First-principles data

compound  symmetry  method  result
Ni2Rh3Ir2  P-1  r2SCAN  field gradient Vzz (Ni) 0.98 ×10²¹ V/m²; field gradient's asymmetry (Ni) 0.54; quadrupole coupling size (Ni) 3.82 MHz; highest NQR line (Ni) 2.00 MHz
ZrTiSb  P4/nmm  r2SCAN  states at the Fermi level per eV per atom of its element (Zr 4d) 0.68; states at the Fermi level per eV per atom of its element (Ti 3d) 0.85; states at the Fermi level per eV per atom of its element (Sb 5s) 0.005; states at the Fermi level per eV per atom of its element (Sb 5p) 0.042